Simulation summary

Q: What does GFN1-xTB (tight binding) give for rhombohedral PbSiGe3C5 (R3m)?
A: The excess enthalpy over a mechanical mixture of R3m PbSi4C5 and R3m PbGe4C5 is -31.37 meV per atom.